{"compound": "WC", "space_group": "#187", "system": "Sn impurity, Δμ_i ≤ 0 and vacancy E_f ≥ 0 as the only bounds on the rich limits, no limits from other compounds", "method": "optB86b-vdW on r2SCAN geometries", "remark": "the same calculation in r2SCAN missed its lab check", "W-rich equilibrium activation enthalpy of diffusion via V_W, with its most stable site as the zero of energy [eV]": 9.79, "equilibrium activation energy Q for diffusion via W vacancies in the C-rich limit, measured from its lowest-energy site [eV]": 9.30}